First-principles data

Task: estimate the r²SCAN on HSE06 geometries result for W on Hf's site next to a vacancy of Hf in monoclinic HfO2 (P21/c) (charge -1, spin 1/2, about C1 symmetry, nucleus: Hf with 7 O at 2.05 to 2.21 Å, 2.11 Å from the atom with the most spin) (remark: this charge is never the stable one).
Answer: site spin magnetisation (Voronoi-cell integration) -0.015 electrons

Task: estimate the HISS result for the complex formed by a phosphorus dopant on a silicon site and an oxygen interstitial in low quartz (silicon dioxide) (N↑ − N↓ equivalent to 0 μB at q = +1 and 1 μB at q = 0, higher-lying local minimum at q = 0) (remark: this method missed its lab check).
Answer: (+1/0) charge transition level above the VBM 3.47 eV and (+1/0) charge transition level below the CBM 5.51 eV